We ran DFT-r2SCAN on a substitutional P impurity at the N site complexed with a missing N atom in wurtzite GaN (P63mc) (charge -1) (remark: such values missed their lab check, which had only other elements) and found that its Ga 2p binding energy shift relative to defect-free bulk in the initial-state approximation (single atom 1.4 Å from the defect centre) is -0.36 eV, its initial-state Ga 2p core-level binding-energy shift relative to the perfect crystal, averaged over 2 atoms 2.3 Å from the defect center is -0.41 eV, its Ga 2p binding energy shift relative to defect-free bulk in the initial-state approximation (single atom 2.4 Å from the defect centre) is -0.31 eV, its Ga 2p binding energy shift relative to defect-free bulk in the initial-state approximation (single atom 3.1 Å from the defect centre) is -0.35 eV, its initial-state Ga 2p core-level binding-energy shift relative to the perfect crystal, averaged over 2 atoms 3.3 Å from the defect center is -0.17 eV and its Ga 2p binding energy shift relative to defect-free bulk in the initial-state approximation (single atom 5.9 Å from the defect centre) is -0.41 eV.

We ran DFT-r2SCAN on a substitutional S impurity at the O site in β-Ga2O3 (C2/m) (charge +2, on the O site with 3 Ga at 1.84 to 1.94 Å) (remark: such values missed their lab check, which had only other elements) and found that its Ga 2p binding energy shift relative to defect-free bulk in the initial-state approximation (single atom 2.2 Å from the defect centre) is 1.17 eV, its Ga 2p binding energy shift relative to defect-free bulk in the initial-state approximation (single atom 2.4 Å from the defect centre) is 0.92 eV, its Ga 2p binding energy shift relative to defect-free bulk in the initial-state approximation (single atom 2.7 Å from the defect centre) is 1.11 eV, its Ga 2p binding energy shift relative to defect-free bulk in the initial-state approximation (single atom 2.9 Å from the defect centre) is 1.08 eV, its initial-state Ga 2p core-level binding-energy shift relative to the perfect crystal (single atom 3.1 Å from the defect center, lower value of the 2 inequivalent sites at that distance) is 0.68 eV and its Ga 2p BE shift vs. defect-free bulk in the initial-state approximation (single atom 3.1 Å from the defect centre, higher-valued of 2 environments at this distance) is 1.05 eV.